r²SCAN run on Dy2O3 (Ia-3), Fe on Dy's site, on the 8a site with 6 O neighbours at a mean 2.28 Å finished: Bader charge on Fe for defect charge state q = +2 = 1.97 e, Bader charge on Fe for defect charge state q = +1 = 1.91 e, Bader charge on Fe for defect charge state q = 0 = 1.85 e, Bader charge on Fe for defect charge state q = -1 = 1.40 e, Bader charge on Fe for defect charge state q = -2 = 0.81 e
r2SCAN+rVV10 run on FeCl2(10-14) slab, top Fe atom (originally bonded to 5 Cl) carrying 2 CH3 (the surface has 2 Cl fewer), 1.50 nm² cell (remark: another spin state is close in energy; includes a rearrangement of the surface) finished: QTAIM charge of the Fe atom = 1.14 e, sum of the Bader charges of the ligands = -0.43 e, outward atomic displacement of Fe = 0.10 Å, bond length from the Fe atom to its nearest bonded surface atom = 2.43 Å, Nb(Fe–surface), remaining = 3